First-principles data

Task: estimate the r²SCAN result for Zr2MgSc3 [P4/mmm].
Answer: width of hyperbolic range 0.00 eV and mean interband ε2 from 800 to 2500 nm 43

Q: What does r²SCAN give for Ag14SnGe [Amm2]?
A: The states at the Fermi level is 0.26 per eV per atom.

Q: What does r2SCAN+rVV10 give for C18H16O6 [P-1]?
A: The electron mass (at 2° from a) is 1.8 m_e, the electron mass (at 5° from the normal to the ac plane) is 13 m_e and the electron mass (at 2° from the normal to the ab plane) is 48 m_e.

Task: estimate the r²SCAN result for Ca2Al3Ge [R-3m].
Answer: bulk modulus 62 GPa

Task: estimate the r²SCAN result for Ga4Pd4Ba [I4/m].
Answer: absorption of a small sphere in water (400 to 700 nm) 27 μm²/μm³ and absorption of a small sphere in water (700 to 1350 nm) 5.5 μm²/μm³

Task: estimate the r²SCAN result for Au5Al2Bi [Immm].
Answer: reflectance (450 nm) 66 %, reflectance (550 nm) 70 %, reflectance (633 nm) 71 % and reflectance (650 nm) 71 %

Task: estimate the r²SCAN result for BiZrMg14 [P-6m2].
Answer: interband ε2 (3 eV) 8.7 and interband ε2 (5 eV) 1.7

Q: What does r²SCAN give for Ru5Mg2GeB2 [P4/mbm]?
A: The states at the Fermi level per eV per atom of its element (Ru 4d) is 1.14, the states at the Fermi level per eV per atom of its element (Ge 4s) is 0.015, the states at the Fermi level per eV per atom of its element (Ge 4p) is 0.20 and the states at the Fermi level per eV per atom of its element (B 2p) is 0.17.

Q: What does r2SCAN+U+rVV10 give for RbFe2Br6 [C2]?
A: The electrons per atom (filled shells, Rb 4p) is 6.0, the band centre from the valence band top (filled shells, Rb 4p) is -9.84 eV, the electrons per atom (filled shells, Fe 3d) is 6.1, the band centre from the valence band top (filled shells, Fe 3d) is -4.73 eV, the electrons per atom (filled shells, Br 4p) is 5.5 and the band centre from the valence band top (filled shells, Br 4p) is -2.02 eV.

Task: estimate the r2SCAN+rVV10 result for PdGeTeS2 [C2/m].
Answer: bulk over shear modulus 2.40, longitudinal sound speed 2.86 km/s, transverse sound speed 1.48 km/s, mean sound speed 1.66 km/s, Debye temperature 171 K and minimum lattice thermal conductivity 0.39 W/(m K)

Task: estimate the r2SCAN+rVV10 result for Te3Se [P4/mmm].
Answer: volume 29 Å³/atom

Q: What does r2SCAN+rVV10 give for Fr2Au2S3 [C2/c]?
A: The energy above hull is 0.0 meV/atom, the density is 7.04 g/cm³ and the formation energy with spin-orbit coupling is -0.745 eV/atom.

Task: estimate the r²SCAN result for Ba3BiPu2O9 [P-3m1].
Answer: mean electron effective mass 27.00 m_e

Task: estimate the r²SCAN result for IrMnLaGe2 [I-4m2].
Answer: plasma frequency 2.12 eV, rms Fermi velocity 2.82 ×10⁵ m/s, resistivity times mean free path 34.0 ×10⁻¹⁶ Ω m², lowest plasma frequency 2.03 eV, highest plasma frequency 2.17 eV and resistivity times mean free path along best axis 33.4 ×10⁻¹⁶ Ω m²

Q: What does r²SCAN give for CrMo14W [P4/mmm]?
A: The magnetisation is 0.028 T and the spin polarisation at Fermi level is 0.0 %.

Task: estimate the r2SCAN+rVV10 result for CuHg2InSe4 [Cm].
Answer: elastic constant (C44) 14.3 GPa, elastic constant (C55) 20.9 GPa, elastic constant (C66) 13.5 GPa, elastic constant (C15) 8.4 GPa, elastic constant (C25) -2.1 GPa and elastic constant (C35) 0.0 GPa